Ti2NbCo6Ni3 (R3m), +1% biaxial strain in the (11-20) plane, other dimensions held by HSE → E_strained − E_unstrained 3.880 meV atom⁻¹, ⟨σ_∥⟩ (tension positive) 5.363 GPa
Cd₂Hg₄S₃Se₃ (#156), (0001)-plane biaxial strain: +1.2% by r²SCAN → E_strained − E_unstrained 2.027 meV atom⁻¹, ⟨σ_∥⟩ (tension positive) 1.039 GPa
monoclinic Ga₂Se₃, +1% [010] uniaxial strain by GGA-PBEsol → E_strained − E_unstrained 0.240 meV atom⁻¹, σ (uniaxial, tension positive) 0.429 GPa
Cr2TaMoC4 (Pmm2), +1.5% uniaxial strain along [010], other dimensions held by MACE-MPA-0 (machine-learned potential) → E_strained − E_unstrained 4.162 meV atom⁻¹, σ (uniaxial, tension positive) 9.075 GPa
Cu3Au-type VPt₃, (001)-plane biaxial strain: +1% by CHGNet 0.3.0 (machine-learned potential) → E_strained − E_unstrained 1.024 meV atom⁻¹, ⟨σ_∥⟩ (tension positive) 1.084 GPa
B2 CoGa (#221), +1.5% (111) biaxial strain, out-of-plane dimension fixed by PET-OMat-S (machine-learned potential) → E_strained − E_unstrained 6.509 meV atom⁻¹, ⟨σ_∥⟩ (tension positive) 5.568 GPa
ordered HgSe₀.₂Te₀.₈ (#119), shear strain of +3.6% between the [001] and [110] directions by r²SCAN → E_strained − E_unstrained 2.690 meV atom⁻¹, shear stress component 0.699 GPa
CdCoF5 (Immm), +2.4% shear strain between [010] and [001] by SevenNet-l3i5 (machine-learned potential) → E_strained − E_unstrained 0.241 meV atom⁻¹, shear stress component 0.223 GPa
hexagonal NbB₂, (101̄0)-plane biaxial strain: +2.4% by MACE-MPA-0 (machine-learned potential) → E_strained − E_unstrained 19.16 meV atom⁻¹, ⟨σ_∥⟩ (tension positive) 13.13 GPa
VPt4Si5 (P3m1), +1.6% biaxial strain in the (0001) plane by PET-OMat-S (machine-learned potential) → E_strained − E_unstrained 6.483 meV atom⁻¹, ⟨σ_∥⟩ (tension positive) 3.823 GPa
Li₄OBr₂ (#139), +2% (110) biaxial strain, out-of-plane dimension fixed by r²SCAN (remark: doubtful: the differences between the cells may be largely numerical noise or rounding) → E_strained − E_unstrained 2.529 meV atom⁻¹
tetragonal TiIr, +1.6% [110] uniaxial strain by SevenNet-0 (machine-learned potential) → E_strained − E_unstrained 1.303 meV atom⁻¹, σ (uniaxial, tension positive) 1.709 GPa
PtNi (#59), -1% [001] uniaxial strain by EAM (force field) → E_strained − E_unstrained 0.440 meV atom⁻¹, σ (uniaxial, tension positive) -1.140 GPa
CaPt2Au4 (I4/mmm), +2.4% uniaxial strain along [110], other dimensions held by PET-OMat-S (machine-learned potential) → E_strained − E_unstrained 6.574 meV atom⁻¹, σ (uniaxial, tension positive) 4.430 GPa
C15b Laves phase MgCu₄Sn, -1.5% [001] uniaxial strain by MACE-MPA-0 (machine-learned potential) → E_strained − E_unstrained 0.858 meV atom⁻¹, σ (uniaxial, tension positive) -1.240 GPa
Al₂SSe₂ (#9), +0.5% [001] uniaxial strain by MACE-MPA-0 (machine-learned potential) → E_strained − E_unstrained 0.128 meV atom⁻¹, σ (uniaxial, tension positive) 0.331 GPa